First-principles data

r2SCAN gives CoGa₃Zr₄ in Pmm2 a single-crystal elastic constant C44 of 70.0 GPa, a single-crystal elastic constant C55 of 63.2 GPa and a single-crystal elastic constant C66 of 123 GPa.
r2SCAN predicts that CGaScTi₂ in P4/mmm has a single-crystal elastic constant C11 of 329 GPa, a single-crystal elastic constant C12 of 70.7 GPa, a single-crystal elastic constant C13 of 43.0 GPa, a single-crystal elastic constant C33 of 304 GPa, a single-crystal elastic constant C44 of 87.3 GPa and a single-crystal elastic constant C66 of 99.5 GPa.
r2SCAN gives Ir₃TaY₂ in P6₃/mmc a single-crystal elastic constant C11 of 319 GPa, a single-crystal elastic constant C12 of 104 GPa, a single-crystal elastic constant C13 of 131 GPa, a single-crystal elastic constant C33 of 338 GPa and a single-crystal elastic constant C44 of 42.4 GPa.
r2SCAN predicts that Ag₂GeSr₂ in C2/c has a single-crystal elastic constant C46 of 3.3 GPa.